DFT results

trigonal cadmium metaarsenate (P3̄1m) was studied in SCAN0, where its computed bandgap equals 5.1 eV.